DFT results

According to r2SCAN+SOC, Al substituting for B in LaCoBN [P4/nmm] (1 in 8) has a density of states within about 0.4 eV of the Fermi energy of 0.292 states/eV per atom. At the r2SCAN level, a neutral Mo-on-Ti antisite (next to 3 Ge, 1 Mo and 2 Si) in Ti5Mo5Ge3Si3 [Cm] (32-atom cell) shows an average outward relaxation of the first-neighbor shell around the defect of 0.003 angstrom and a displacement d_max of the most displaced host atom of 0.029 angstrom. According to r2SCAN+D3(BJ)-ATM, cubic intermetallic MgZrRuRh(110) surface [F-43m] (t_film = 6.7 Å) (remark: doubtful: it includes the strain energy of another functional's geometry) has a surface energy per unit area of 2.23 J/m^2. At the r2SCAN level, a Te dopant on a S site in a sheet of InGeS3 (16.7% Te-doped) (remark: doubtful) shows a conduction band minimum below the vacuum level of 4.56 eV. At the LDA level, the (11-20) surface of Pd3Ge4 [R-3m] (3.9 Å film) shows a vacuum work function of 4.95 eV. At the AM05 level, a neutral La-on-Ca antisite defect in cubic intermetallic CaLaCo4 [F-43m] (24-atom host supercell, chemical potentials taken from the elemental phases) (remark: doubtful: it includes the strain energy of another functional's geometry) shows a defect formation energy of -0.45 eV. According to r2SCAN, rhombohedral Sc2AsS(10-10) surface [R-3m] (t_film = 10.8 Å) has a vacuum work function of 3.84 eV. At the HISS level, orthorhombic dicobalt carbide [Pnnm] shows a computed E_gap of 0.00 eV. According to r2SCAN+D3(BJ)-ATM, orthorhombic LiCNS(010) surface [Pnma] (t_film = 9.1 Å) has a computed min. direct gap of 4.191 eV. At the r2SCAN level, the (110) surface plane of cubic radium calcium tungsten oxide (Ra2CaWO6) [Fm-3m] (t_film = 9.0 Å) shows a VBM depth below vacuum of 5.34 eV. At the mBEEF level, TiCo2NiSi2 [P21/m] shows a density of states within about 0.4 eV of the Fermi energy of 0.597 states/eV per atom. According to r2SCAN, Mn substituting for Cu (6-fold site) in GdCu5 [F-43m] (1 in 20) has a density of states within about 0.4 eV of the Fermi energy of 0.444 states/eV per atom, a near-E_F spin polarization of -4.85 %, a net spin magnetic moment per cell of 33.09 Bohr magnetons and a largest on-site spin moment of 6.845 Bohr magnetons. At the PBEsol level, a neutral Si vacancy (site 1 of 10) in SnSi10C [Pm] (48-atom cell) shows a computed energy gap between occupied and unoccupied states of 0.000 eV. At the r2SCAN+D3(BJ)+SOC level, tetragonal intermetallic Sc2Cu2In [P4/mbm] shows an average volume per atom of 17.5 Å^3/atom. At the HSE06@PBE level, Pb substituting for Sn in Sr2HfSnO6 [I4/m] (1 in 4) shows a computed largest spacing between adjacent energy levels near the Fermi level of 4.620 eV and a computed energy gap between occupied and unoccupied states of 4.620 eV. At the r2SCAN level, orthorhombic barium lead vanadium oxide (BaPbVO4) [Cmcm] shows an E_f of -2.36 eV atom⁻¹. According to SCAN, cubic ordered FeSi0.25Ge0.75 [Im-3m] has an E_f of 0.00 eV atom⁻¹. At the r2SCAN+rVV10 level, tetragonal intermetallic Mg4ZnGa(110) surface [P4/mmm] (t_film = 9.2 Å) shows a surface energy per unit area of 0.84 J/m^2. At the PBEsol level, tetragonal LaRhNP(100) surface [P4/nmm] (t_film = 3.9 Å) shows a surface energy per unit area of 1.34 J/m^2. At the PBEsol level, tetragonal palladium platinum germanide (PdPtGe) [P4/nmm] shows an average volume per atom of 15.6 Å^3/atom. According to SCAN, Al3GaPAs2Sb [P1] has a hole eff. mass (directional harmonic avg.) of 0.233 m₀. At the rev-vdW-DF2 level, Ag3PdZn2Si4 [C2] shows a density of states within about 0.4 eV of the Fermi energy of 0.306 states/eV per atom. At the vdW-DF3-opt1 level, the (100) surface plane of tetragonal copper germanide (Cu8Ge) [I4/mmm] (t_film = 3.8 Å) (remark: doubtful: it includes the strain energy of another functional's geometry) shows a surface energy per unit area of 1.84 J/m^2. At the PBEsol level, VRuRhZn [F-43m] shows an E_f of -0.36 eV atom⁻¹. At the PBEsol level, tetragonal intermetallic La4CuZn(110) surface [P4/mmm] (t_film = 10.5 Å) shows a surface energy per unit area of 0.90 J/m^2. According to HSE03, orthorhombic intermetallic Ru3GaAl2(010) surface [Cmmm] (t_film = 6.3 Å) has a computed E_gap of 0.00 eV. According to HSE06, the (100) surface plane of tetragonal gadolinium iron boride (GdFe2B2) [I4/mmm] (t_film = 7.2 Å) has a density of states within about 0.2 eV of the Fermi energy of 0.149 states/eV per atom, a near-E_F spin polarization of 96.96 % and a largest on-site spin moment of 6.968 Bohr magnetons. According to PBEsol, the (100) surface plane of tetragonal thorium iron silicide (ThFe2Si2) [I4/mmm] (t_film = 4.0 Å) has a magnetic moment per atom of 0.33 μ_B/atom. At the mBEEF level, tetragonal intermetallic Rh4PdGa5 [P4/mmm] shows a density of states within about 0.2 eV of the Fermi energy of 0.326 states/eV per atom. At the DD-PBE0 level, MgCdS2 [R3m] shows a computed largest spacing between adjacent energy levels near the Fermi level of 3.252 eV and a computed energy gap between occupied and unoccupied states of 3.252 eV. At the r2SCAN level, Fe2Al [P-3m1] shows an average volume per atom of 12.3 Å^3/atom. At the HSE06 level, the (110) surface plane of cubic francium sodium indium fluoride (Fr2NaInF6) [Fm-3m] (t_film = 6.4 Å) shows an average nearest-neighbour interatomic distance of 2.263 angstrom, a slab thickness between the outermost nuclei of 5.626 angstrom and a minimum interatomic distance of 2.031 angstrom.